| compound | case | theory | remark | energetically favoured charge state with E_F at the top of the GaN valence band [e] | thermodynamically stable charge state at E_F = E_CBM in GaN [e] |
|---|---|---|---|---|---|
| (V_O + 2H) defect near the interface of Al2O3 with the GaN(0001) substrate | Al2O3/GaN interface #1 (Ga-polar, (0001)), 0.8 Å on the amorphous Al2O3 side | r2SCAN | one site in one model; shallow levels aren't counted; the passivant doesn't stay bonded at the defect; a nearby site is lower; a lower state of another sort isn't counted | 4 | 0.00 |
| interfacial N dangling bond backed by three Ga, with F added, in Si3N4 on the polar faces of GaN | d = 1.1 Å into GaN, interface 2: N-polar GaN(000-1)/Si3N4 | HSE06 | one site in one model; shallow levels aren't counted; a lower structure may be missing; the passivant doesn't stay bonded at the defect; the defect moves or rebonds away from this site | 0.00 | -2 |